| Crystal | Symmetry | experiment | Theory | Result |
|---|---|---|---|---|
| Ti3TaNb3C7 | R3m | - | GGA-PBEsol | elastic modulus C$_{33}$ 541.1 GPa; elastic modulus C$_{44}$ 233.9 GPa; Poisson's ratio (Voigt–Reuss–Hill average) 0.208 |
| V$_{2}$Ir$_{3}$Al | No. 123 | - | GGA-PBEsol | elastic modulus C$_{33}$ 391.0 GPa; elastic modulus C$_{44}$ 170.6 GPa; Poisson's ratio (Voigt–Reuss–Hill average) 0.279; longitudinal wave speed c$_{L}$ in a polycrystal 5.705 km s⁻¹; polycrystalline shear wave velocity 3.158 km s⁻¹; θ$_{D}$ from elastic constants 440.4 K |
| Ti2WP2 | P4/mbm | - | GGA-PBEsol | elastic modulus C$_{33}$ 284.3 GPa; elastic modulus C$_{44}$ 129.7 GPa; Poisson's ratio (Voigt–Reuss–Hill average) 0.263; longitudinal wave speed c$_{L}$ in a polycrystal 6.497 km s⁻¹; polycrystalline shear wave velocity 3.682 km s⁻¹; θ$_{D}$ from elastic constants 508.6 K |
| Nb$_{2}$Rh$_{9}$Zn | No. 123 | - | HSE | elastic modulus C$_{33}$ 378.6 GPa; elastic modulus C$_{44}$ 170.5 GPa; Poisson's ratio (Voigt–Reuss–Hill average) 0.273 |
| Z-phase TaCrN | - | - | r²SCAN | elastic modulus C$_{33}$ 524.9 GPa; elastic modulus C$_{44}$ 144.1 GPa; Poisson's ratio (Voigt–Reuss–Hill average) 0.249; longitudinal wave speed c$_{L}$ in a polycrystal 6.818 km s⁻¹; polycrystalline shear wave velocity 3.942 km s⁻¹; θ$_{D}$ from elastic constants 585.4 K |
| ScHf2Zr4 | R-3m | - | GGA-PBEsol | elastic modulus C$_{33}$ 160.1 GPa; elastic modulus C$_{44}$ 30.96 GPa; Poisson's ratio (Voigt–Reuss–Hill average) 0.317; longitudinal wave speed c$_{L}$ in a polycrystal 4.240 km s⁻¹; polycrystalline shear wave velocity 2.195 km s⁻¹; θ$_{D}$ from elastic constants 259.7 K |
| InNO$_{2}$ | No. 152 | - | GGA-PBEsol | elastic modulus C$_{33}$ 42.36 GPa; elastic modulus C$_{44}$ 9.85 GPa; Poisson's ratio (Voigt–Reuss–Hill average) 0.335; longitudinal wave speed c$_{L}$ in a polycrystal 2.764 km s⁻¹; polycrystalline shear wave velocity 1.375 km s⁻¹; θ$_{D}$ from elastic constants 187.3 K |
| SrTaIr | P4/nmm | - | GGA-PBEsol | elastic modulus C$_{33}$ 52.37 GPa; elastic modulus C$_{44}$ 27.85 GPa; Poisson's ratio (Voigt–Reuss–Hill average) 0.283; longitudinal wave speed c$_{L}$ in a polycrystal 3.255 km s⁻¹; polycrystalline shear wave velocity 1.792 km s⁻¹; θ$_{D}$ from elastic constants 203.5 K |
| Y$_{2}$Pt$_{4}$InAl | No. 164 | - | GGA-PBEsol | elastic modulus C$_{33}$ 192.7 GPa; elastic modulus C$_{44}$ 54.09 GPa; Poisson's ratio (Voigt–Reuss–Hill average) 0.359; longitudinal wave speed c$_{L}$ in a polycrystal 4.088 km s⁻¹; polycrystalline shear wave velocity 1.918 km s⁻¹; θ$_{D}$ from elastic constants 240.8 K |
| Y$_{3}$Cu$_{2}$In$_{3}$ | No. 189 | - | GGA-PBEsol | elastic modulus C$_{33}$ 87.21 GPa; elastic modulus C$_{44}$ 56.80 GPa; Poisson's ratio (Voigt–Reuss–Hill average) 0.292; longitudinal wave speed c$_{L}$ in a polycrystal 4.193 km s⁻¹; polycrystalline shear wave velocity 2.272 km s⁻¹; θ$_{D}$ from elastic constants 268.8 K |
| YNi$_{4}$Ga$_{2}$Al | No. 166 | - | GGA-PBEsol | elastic modulus C$_{33}$ 154.9 GPa; elastic modulus C$_{44}$ 55.31 GPa; Poisson's ratio (Voigt–Reuss–Hill average) 0.313; longitudinal wave speed c$_{L}$ in a polycrystal 5.292 km s⁻¹; polycrystalline shear wave velocity 2.761 km s⁻¹; θ$_{D}$ from elastic constants 381.8 K |
| C40 tantalum digermanide | - | - | GGA-PBEsol | elastic modulus C$_{33}$ 425.0 GPa; elastic modulus C$_{44}$ 107.9 GPa; Poisson's ratio (Voigt–Reuss–Hill average) 0.215; longitudinal wave speed c$_{L}$ in a polycrystal 5.312 km s⁻¹; polycrystalline shear wave velocity 3.201 km s⁻¹; θ$_{D}$ from elastic constants 419.8 K |
| CoAu$_{2}$Zn$_{5}$ | No. 139 | - | GGA-PBEsol | elastic modulus C$_{33}$ 155.2 GPa; elastic modulus C$_{44}$ 65.45 GPa; Poisson's ratio (Voigt–Reuss–Hill average) 0.365; longitudinal wave speed c$_{L}$ in a polycrystal 4.098 km s⁻¹; polycrystalline shear wave velocity 1.890 km s⁻¹; θ$_{D}$ from elastic constants 263.6 K |
| AgCd$_{2}$BSe$_{4}$ | No. 82 | - | r²SCAN | elastic modulus C$_{33}$ 79.70 GPa; elastic modulus C$_{44}$ 24.33 GPa; Poisson's ratio (Voigt–Reuss–Hill average) 0.354; longitudinal wave speed c$_{L}$ in a polycrystal 3.955 km s⁻¹; polycrystalline shear wave velocity 1.879 km s⁻¹; θ$_{D}$ from elastic constants 218.5 K |
| BaMgAu$_{2}$Zn | No. 119 | - | GGA-PBEsol | elastic modulus C$_{33}$ 79.72 GPa; elastic modulus C$_{44}$ 25.83 GPa; Poisson's ratio (Voigt–Reuss–Hill average) 0.350; longitudinal wave speed c$_{L}$ in a polycrystal 3.084 km s⁻¹; polycrystalline shear wave velocity 1.481 km s⁻¹; θ$_{D}$ from elastic constants 174.0 K |
| TaNb$_{6}$Co$_{6}$ | No. 166 | - | GGA-PBEsol | elastic modulus C$_{33}$ 394.0 GPa; elastic modulus C$_{44}$ 85.63 GPa; Poisson's ratio (Voigt–Reuss–Hill average) 0.299; longitudinal wave speed c$_{L}$ in a polycrystal 6.127 km s⁻¹; polycrystalline shear wave velocity 3.279 km s⁻¹; θ$_{D}$ from elastic constants 454.0 K |
| Zr$_{10}$Ga$_{3}$Bi$_{3}$ | No. 189 | - | GGA-PBEsol | elastic modulus C$_{33}$ 207.5 GPa; elastic modulus C$_{44}$ 49.56 GPa; Poisson's ratio (Voigt–Reuss–Hill average) 0.296 |
| YScAu$_{2}$Ge$_{2}$ | No. 156 | - | GGA-PBEsol | elastic modulus C$_{33}$ 145.9 GPa; elastic modulus C$_{44}$ 60.16 GPa; Poisson's ratio (Voigt–Reuss–Hill average) 0.292; longitudinal wave speed c$_{L}$ in a polycrystal 4.309 km s⁻¹; polycrystalline shear wave velocity 2.335 km s⁻¹; θ$_{D}$ from elastic constants 289.5 K |
| AuCu$_{8}$ | No. 139 | - | GGA-PBEsol | elastic modulus C$_{33}$ 209.1 GPa; elastic modulus C$_{44}$ 84.28 GPa; Poisson's ratio (Voigt–Reuss–Hill average) 0.352; longitudinal wave speed c$_{L}$ in a polycrystal 4.737 km s⁻¹; polycrystalline shear wave velocity 2.261 km s⁻¹; θ$_{D}$ from elastic constants 330.8 K |
| CaZn4Si3 | P4/mmm | - | HSE12s | elastic modulus C$_{33}$ 132.9 GPa; elastic modulus C$_{44}$ 56.79 GPa; Poisson's ratio (Voigt–Reuss–Hill average) 0.258 |
| Ta3Mo5 | I4mm | - | GGA-PBEsol | elastic modulus C$_{33}$ 414.5 GPa; elastic modulus C$_{44}$ 91.54 GPa; Poisson's ratio (Voigt–Reuss–Hill average) 0.320; longitudinal wave speed c$_{L}$ in a polycrystal 5.460 km s⁻¹; polycrystalline shear wave velocity 2.810 km s⁻¹; θ$_{D}$ from elastic constants 371.1 K |
| BaPdAg$_{2}$Ga$_{4}$ | No. 166 | - | GGA-PBEsol | elastic modulus C$_{33}$ 89.77 GPa; elastic modulus C$_{44}$ 22.96 GPa; Poisson's ratio (Voigt–Reuss–Hill average) 0.360; longitudinal wave speed c$_{L}$ in a polycrystal 3.498 km s⁻¹; polycrystalline shear wave velocity 1.635 km s⁻¹; θ$_{D}$ from elastic constants 201.4 K |
| La$_{6}$AgGa | No. 139 | - | GGA-PBEsol | elastic modulus C$_{33}$ 38.75 GPa; elastic modulus C$_{44}$ 32.47 GPa; Poisson's ratio (Voigt–Reuss–Hill average) 0.280; longitudinal wave speed c$_{L}$ in a polycrystal 2.958 km s⁻¹; polycrystalline shear wave velocity 1.637 km s⁻¹; θ$_{D}$ from elastic constants 175.1 K |
| Al$_{2}$TeSe$_{4}$ | No. 87 | - | DFT-LDA | elastic modulus C$_{33}$ 97.36 GPa; elastic modulus C$_{44}$ 21.83 GPa; Poisson's ratio (Voigt–Reuss–Hill average) 0.172; longitudinal wave speed c$_{L}$ in a polycrystal 3.559 km s⁻¹; polycrystalline shear wave velocity 2.241 km s⁻¹; θ$_{D}$ from elastic constants 254.3 K |
| BaAu$_{2}$Ga$_{2}$ | No. 139 | - | GGA-PBEsol | elastic modulus C$_{33}$ 87.59 GPa; elastic modulus C$_{44}$ 30.94 GPa; Poisson's ratio (Voigt–Reuss–Hill average) 0.375; longitudinal wave speed c$_{L}$ in a polycrystal 3.127 km s⁻¹; polycrystalline shear wave velocity 1.397 km s⁻¹; θ$_{D}$ from elastic constants 166.4 K |
| Hf$_{4}$NbC$_{5}$ | No. 87 | - | GGA-PBEsol | elastic modulus C$_{33}$ 572.0 GPa; elastic modulus C$_{44}$ 184.5 GPa; Poisson's ratio (Voigt–Reuss–Hill average) 0.195; longitudinal wave speed c$_{L}$ in a polycrystal 6.662 km s⁻¹; polycrystalline shear wave velocity 4.103 km s⁻¹; θ$_{D}$ from elastic constants 589.6 K |
| TiRu$_{3}$Al$_{2}$ | No. 164 | - | GGA-PBEsol | elastic modulus C$_{33}$ 390.2 GPa; elastic modulus C$_{44}$ 104.6 GPa; Poisson's ratio (Voigt–Reuss–Hill average) 0.287; longitudinal wave speed c$_{L}$ in a polycrystal 6.724 km s⁻¹; polycrystalline shear wave velocity 3.673 km s⁻¹; θ$_{D}$ from elastic constants 511.7 K |
| Y$_{3}$Sb$_{2}$S | No. 164 | - | GGA-PBEsol | elastic modulus C$_{33}$ 114.1 GPa; elastic modulus C$_{44}$ 65.58 GPa; Poisson's ratio (Voigt–Reuss–Hill average) 0.253; longitudinal wave speed c$_{L}$ in a polycrystal 4.768 km s⁻¹; polycrystalline shear wave velocity 2.742 km s⁻¹; θ$_{D}$ from elastic constants 307.1 K |
| BaAg$_{2}$Al$_{2}$ | No. 129 | - | GGA-PBEsol | elastic modulus C$_{33}$ 66.36 GPa; elastic modulus C$_{44}$ 19.52 GPa; Poisson's ratio (Voigt–Reuss–Hill average) 0.384; longitudinal wave speed c$_{L}$ in a polycrystal 3.628 km s⁻¹; polycrystalline shear wave velocity 1.577 km s⁻¹; θ$_{D}$ from elastic constants 186.9 K |
| ZrIr$_{2}$Ni | No. 123 | - | HSE | elastic modulus C$_{33}$ 387.9 GPa; elastic modulus C$_{44}$ 162.9 GPa; Poisson's ratio (Voigt–Reuss–Hill average) 0.274 |
| ordered FeGe$_{0.5}$Si$_{0.5}$ | No. 123 | - | GGA-PBEsol | elastic modulus C$_{33}$ 378.1 GPa; elastic modulus C$_{44}$ 55.65 GPa; Poisson's ratio (Voigt–Reuss–Hill average) 0.345; longitudinal wave speed c$_{L}$ in a polycrystal 6.446 km s⁻¹; polycrystalline shear wave velocity 3.138 km s⁻¹; θ$_{D}$ from elastic constants 473.0 K |
| RuRh$_{3}$ | No. 139 | Rh0.75Ru0.25 (alloy, Fm-3m): Debye temperature = 396.9 K (calorimetric, from 1.4 to 4.2 K data, low-temperature specific heat) | GGA-PBEsol | elastic modulus C$_{33}$ 494.4 GPa; elastic modulus C$_{44}$ 229.6 GPa; Poisson's ratio (Voigt–Reuss–Hill average) 0.245; longitudinal wave speed c$_{L}$ in a polycrystal 6.663 km s⁻¹; polycrystalline shear wave velocity 3.871 km s⁻¹; θ$_{D}$ from elastic constants 537.6 K |